Simulation summary

O vacancy with added F near the interface of orthorhombic Hf₀.₅Zr₀.₅O₂(100) on amorphous SiO₂, 0.3 Å beyond interface 2, inside orthorhombic Hf₀.₅Zr₀.₅O₂ by DFT-r2SCAN (remark: one site in one model; the defect moves or rebonds away from this site; includes a wider rearrangement of the stack; not checked against measurements) => binding energy (positive if bound) relative to interstitial F 5.9 Å into the amorphous SiO2 (Fermi level at the VBM of orthorhombic Hf0.5Zr0.5O2) 2.25 eV, binding energy (positive if bound) relative to interstitial F 5.9 Å into the amorphous SiO2 (Fermi level at mid-gap of orthorhombic Hf0.5Zr0.5O2) 2.25 eV, binding energy (positive if bound) relative to interstitial F 5.9 Å into the amorphous SiO2 (Fermi level at the CBM of orthorhombic Hf0.5Zr0.5O2) -0.57 eV